r²SCAN run on CuAuSn (I4/mmm) finished: formation energy = -0.06 eV/atom
r²SCAN run on Co₇La₃B₂ (#12) finished: states at the Fermi level = 0.57 per eV per atom
r²SCAN run on Y4Mg (R-3m) finished: states at the Fermi level per eV per atom of its element (Y 4d) = 0.80
r²SCAN run on Zn₇Mg₂Ca₃ (#166) finished: elastic constant (C11) = 97.5 GPa, elastic constant (C12) = 29.7 GPa, elastic constant (C13) = 25.5 GPa, elastic constant (C33) = 117 GPa, elastic constant (C44) = 27.6 GPa, elastic constant (C14) = 1.8 GPa